Crystal & Case & Method & Shortest nonbonded distance from adsorbate Si to surface H [Å] \\
\hline
SiH3(NMe2) adsorbed on Ge(100)-(2×1), with one H on each dimer atom & molecularly adsorbed at 0.78 per nm² & r2SCAN+rVV10 & 2.92 \\